r2SCAN predicts that La3SbN in Pm-3m has a volumetric mass density of 7.00 g cm⁻³, a cohesive energy (E_coh) of 5.05 eV/atom and an electronic density of states at the Fermi level N(E_F) of 0.772 per eV per atom.
r2SCAN predicts that OsSeS in Pca21 has a volumetric mass density of 10.20 g cm⁻³, an energy relative to competing phases of 20 meV atom⁻¹ and a cohesive energy (E_coh) of 4.87 eV/atom.